Computed values

Q: What does r2SCAN+rVV10 give for the etch step (*Si)2(*SiF)SiF → the surface without it + SiF2(g) (SiF2 leaving, with its neighbour's F) on Si(100)-(2×1), with one F on each dimer atom (1.18 nm² cell) (remark: for the first to leave a perfect terrace; other bonds change too)?
A: The zero-point correction to the reaction energy (to the separated products) is -0.13 eV.